Calculated properties

## gaseous bis(tert-butylimido)bis(dimethylamido)tungsten (W(NtBu)2(NMe2)2), N atom (bonded to C and W; one of 2 alike), molecule in isolation
r2SCAN+rVV10 results
interatomic distance between bonded N and C atoms: 1.44 Å
interatomic distance between bonded N and W atoms: 1.77 Å

## gaseous tris(dimethylamido)aluminium (Al(NMe2)3), N atom (bonded to 2 C and Al; one of 3 alike), molecule in isolation
r2SCAN+rVV10 results
interatomic distance between bonded N and C atoms: 1.45 Å
interatomic distance between bonded N and Al atoms: 1.78 Å

## bare, unpassivated NiSi(010) (space group No. 62, Pnma setting, b shortest), N atom (bonded to C and N, and to Si of the surface) of intact adsorbed benzotriazole, coverage = 0.89/nm2
r2SCAN+rVV10 results
remark: the thin slab distorts; the surface is metastable, as it has a lower form
interatomic distance between bonded N and C atoms: 1.40 Å
N-N bond distance: 1.42 Å
distance from adsorbate N to the bonded surface Si atom: 1.80 Å
vertical distance above the highest heavy atom of the adsorbate-free surface: 1.6 Å

## (101)-oriented α-cristobalite SiO₂ with a single-silanol surface concentration of 4.9 × 10¹⁴ cm⁻², N atom (in C8H14HfNO; bonded to 2 C and Hf) of the adsorbed product of the step O-Hf(C5H5)(NMe2)2* + MeOH → O-Hf(C5H5)(NMe2)(OMe)* + HNMe2 (earlier: HfCp(NMe2)3 binds at O-H and loses NMe2 as HNMe2), coverage = 0.61/nm2
r2SCAN+rVV10 results
remark: the product may have lower forms
interatomic distance between bonded N and C atoms: 1.45 Å
interatomic distance between bonded N and Hf atoms: 2.02 Å
vertical distance above the highest heavy atom of the adsorbate-free surface: 2.0 Å

## clean β-Si₃N₄(0001) surface, N atom (in C3H8N; bonded to 2 C, and to Si of the surface) of the adsorbed product of the step Hf(NEtMe)4 → Hf(NEtMe)3* + NEtMe*, coverage = 0.67/nm2
r2SCAN+rVV10 results
remark: the surface is metastable, as it has a lower form; the product may have lower forms
interatomic distance between bonded N and C atoms: 1.45 Å
distance from adsorbate N to the bonded surface Si atom: 1.73 Å
vertical distance above the highest heavy atom of the adsorbate-free surface: 1.3 Å

## bare C54-TiSi2(001), N atom (bonded to 2 C and Hf) of intact adsorbed HfCp(NMe2)3, coverage 0.64 per nm²
r2SCAN+rVV10 results
remark: the thin slab distorts; the surface is metastable, as it has a lower form; partly dissociated, with a bond stretched by over 18%
interatomic distance between bonded N and C atoms: 1.45 Å
interatomic distance between bonded N and Hf atoms: 2.10 Å
vertical distance above the highest heavy atom of the adsorbate-free surface: 4.5 Å

## a-Al₂O₃ (7.2 OH/nm²), N atom (bonded to 2 C and Si, and to Al of the surface) of intact adsorbed trimethyl(pyrrolidino)silane, coverage = 0.90/nm2
r2SCAN+rVV10 results
remark: one small patch, and a learned potential made the glass; the surface is metastable, as it has a lower form; a bond of the surface opens
interatomic distance between bonded N and C atoms: 1.53 Å
interatomic distance between bonded N and Si atoms: 1.82 Å
distance from adsorbate N to the bonded surface Al atom: 2.11 Å
vertical distance above the highest heavy atom of the adsorbate-free surface: 0.3 Å

## hydroxyl-covered monoclinic ZrO₂(1̄11) with a bridging OH density of 4.5 × 10¹⁴ cm⁻², N atom (in C4H12NSi; bonded to 2 C and Si, and to Zr of the surface) of the adsorbed product of the step O-H* + SiH2(NEt2)2 → O-SiH2(NEt2)* + HNEt2, coverage = 0.75/nm2
r2SCAN+rVV10 results
remark: the product may have lower forms
interatomic distance between bonded N and C atoms: 1.48 Å
interatomic distance between bonded N and Si atoms: 1.76 Å
distance from adsorbate N to the bonded surface Zr atom: 2.75 Å
vertical distance above the highest heavy atom of the adsorbate-free surface: 1.4 Å

## amorphous HfO2 with 6.7 OH per nm², N atom (bonded to 2 C and Si, and to Hf of the surface) of intact adsorbed trimethyl(pyrrolidino)silane, coverage 0.84 per nm²
r2SCAN+rVV10 results
remark: one small patch, and a learned potential made the glass
interatomic distance between bonded N and C atoms: 1.49 Å
interatomic distance between bonded N and Si atoms: 1.81 Å
distance from adsorbate N to the bonded surface Hf atom: 2.68 Å
vertical distance above the highest heavy atom of the adsorbate-free surface: -0.9 Å

## clean RuAl(110), N atom (bonded to 3 C and Al) of intact adsorbed AlH3(NMe3), coverage = 1.00/nm2
r2SCAN+rVV10 results
remark: partly dissociated, with a bond stretched by over 18%
interatomic distance between bonded N and C atoms: 1.48 Å
interatomic distance between bonded N and Al atoms: 2.09 Å
vertical distance above the highest heavy atom of the adsorbate-free surface: 3.6 Å

## a-InGaZnO₄ (6.9 OH/nm²), N atom (bonded to 2 C and Ti; accepting an H bond from O; one of 3 alike) of intact adsorbed Ti(NMe2)4, coverage = 0.86/nm2
r2SCAN+rVV10 results
remark: one small patch, and a learned potential made the glass; the surface is metastable, as it has a lower form
interatomic distance between bonded N and C atoms: 1.46 Å
interatomic distance between bonded N and Ti atoms: 1.97 Å
H-to-acceptor distance in the hydrogen bond received from oxygen: 1.88 Å
vertical distance above the highest heavy atom of the adsorbate-free surface: 0.7 Å

## Ru(0001), with a quarter layer of O in hcp hollows (2×2), N atom (bonded to 3 C and Al) of intact adsorbed AlH3(NMe3), coverage 0.99 per nm²
r2SCAN+rVV10 results
remark: at best metastable, as a reacted form is lower
interatomic distance between bonded N and C atoms: 1.47 Å
interatomic distance between bonded N and Al atoms: 2.14 Å
vertical distance above the highest heavy atom of the adsorbate-free surface: 2.9 Å

## clean Cu(111) surface, N atom (in C3H11AlN; bonded to 3 C and Al) of reacted AlH3(NMe3) (split into C3H11AlN (on Cu) and H (on Cu)), coverage = 1.14/nm2
r2SCAN+rVV10 results
remark: other products may be lower
interatomic distance between bonded N and C atoms: 1.48 Å
interatomic distance between bonded N and Al atoms: 2.07 Å
vertical distance above the highest heavy atom of the adsorbate-free surface: 3.6 Å

## Ir(111)-(2×2) with 0.25 ML of O in fcc sites, N atom (in C4H12NSi; bonded to 2 C and Si, and to Ir of the surface) of reacted SiMe3(NMe2) (split into C4H12NSi (on Ir and O) and CH3 (on O)), coverage = 0.98/nm2
r2SCAN+rVV10 results
remark: other products may be lower
interatomic distance between bonded N and C atoms: 1.49 Å
interatomic distance between bonded N and Si atoms: 1.81 Å
distance from adsorbate N to the bonded surface Ir atom: 2.34 Å
vertical distance above the highest heavy atom of the adsorbate-free surface: 1.2 Å

## clean Al(111) surface, N atom (bonded to 2 C and Hf; one of 2 alike) of intact adsorbed Hf(NMe2)4, coverage = 0.91/nm2
r2SCAN+rVV10 results
interatomic distance between bonded N and C atoms: 1.45 Å
interatomic distance between bonded N and Hf atoms: 2.03 Å
vertical distance above the highest heavy atom of the adsorbate-free surface: 4.0 Å